rutile TiO$_{2}$/GeO$_{2}$ (001) superlattice, cation planes per layer: 7/1, stress-free, SG C2/m, axes: ideal rutile with a ≤ b, single domain, const. strain, T = 0 K by LDA (remark: the same calculation in r2SCAN+rVV10 missed its lab check; undoped rutile TiO2 comes out much too soft) → smallest eigenvalue of the static dielectric tensor 138, second-largest principal static dielectric constant 157, largest principal component of the total (electronic + ionic) static dielectric tensor 230
Y-doped rutile TiO$_{2}$ with 2 Y replacing Ti and 1 O vacancy per 8 formula units, energetically most favorable arrangement found, (110) epilayer strained to match IrO$_{2}$, Cm space group, axes of the rutile parent cell with a ≤ b, single-domain fixed-cell response at 0 K by PBEsol (remark: the same calculation in r2SCAN+rVV10 missed its lab check; the rutile cell is partly reconstructed; functionals disagree on how polar it is; for one orientation of the dopants; the cell is polar, so this may be a frozen ferroelectric's response; undoped rutile TiO2 comes out much too soft) → smallest eigenvalue of the static dielectric tensor 15.9, second-largest principal static dielectric constant 41.3, largest principal component of the total (electronic + ionic) static dielectric tensor 93.6
a (100) superlattice of rutile TiO2 and HfO2, 1 and 1 cation planes in turn, stress-free, space group Cmm2, the ideal rutile cell's axes, single domain at 0 K and fixed strain by PBEsol (remark: the same calculation in r2SCAN+rVV10 missed its lab check; the cell is polar, so this may be a frozen ferroelectric's response; its symmetry isn't settled; undoped rutile TiO2 comes out much too soft) → smallest eigenvalue of the static dielectric tensor 28.7, second-largest principal static dielectric constant 36.6, largest principal component of the total (electronic + ionic) static dielectric tensor 39.2
anatase TiO2 with 2 Gd for Ti and 1 O vacancy in 12 formula units, lowest arrangement found, stress-free, space group P1, the ideal anatase cell's axes a ≤ b, single domain at 0 K and fixed strain by PBEsol (remark: the same calculation in r2SCAN+rVV10 missed its lab check; the anatase cell is partly reconstructed; the cell is polar, so this may be a frozen ferroelectric's response) → smallest eigenvalue of the static dielectric tensor 25.0, second-largest principal static dielectric constant 27.4, largest principal component of the total (electronic + ionic) static dielectric tensor 38.8
TiO$_{2}$ (anatase, 16 f.u. cell, 1 Ce in place of Ti), stress-free, space group C2, the ideal anatase cell's axes a ≤ b, single domain at 0 K and fixed strain by LDA (remark: the same calculation in r2SCAN+rVV10 missed its lab check; a very soft mode makes the permittivity uncertain along one axis) → smallest eigenvalue of the static dielectric tensor 28.5, second-largest principal static dielectric constant 95.9, largest principal component of the total (electronic + ionic) static dielectric tensor 96.5
Mg-doped rutile TiO$_{2}$ with 1 Mg replacing Ti and 1 O vacancy per 8 formula units, (001) film, biaxial strain η = -2%, minimum-energy configuration among those sampled, Cm space group, ideal rutile coordinates with a ≤ b, single domain, strain-clamped, at 0 K by LDA (remark: the same calculation in r2SCAN+rVV10 missed its lab check; the cell is polar, so this may be a frozen ferroelectric's response; undoped rutile TiO2 comes out much too soft) → smallest eigenvalue of the static dielectric tensor 54.5, second-largest principal static dielectric constant 66.6, largest principal component of the total (electronic + ionic) static dielectric tensor 76.1
perovskite cell of 8 SrTiO$_{3}$ units with 2 of its titanium atoms replaced by tin, one quasi-random cell, stress-free, space group Cmc21, pseudocubic axes a ≤ b ≤ c, single domain at 0 K and fixed strain by LDA (remark: the same calculation in r2SCAN+rVV10 missed its lab check; functionals disagree over twofold along one direction; the cell is polar, so this may be a frozen ferroelectric's response; omits the quantum motion that keeps real SrTiO3 non-polar) → smallest eigenvalue of the static dielectric tensor 95.3, second-largest principal static dielectric constant 147, largest principal component of the total (electronic + ionic) static dielectric tensor 263
TiO$_{2}$ (anatase, 8 f.u. cell, 1 Hf in place of Ti), (001) film at +2% biaxial strain, space group P2, the ideal anatase cell's axes a ≤ b, single domain at 0 K and fixed strain by r2SCAN+rVV10 with PBEsol's Born charges and ε∞ (remark: this method missed its lab check; the cell is polar, so this may be a frozen ferroelectric's response) → smallest eigenvalue of the static dielectric tensor 27.7, second-largest principal static dielectric constant 80.3, largest principal component of the total (electronic + ionic) static dielectric tensor 94.4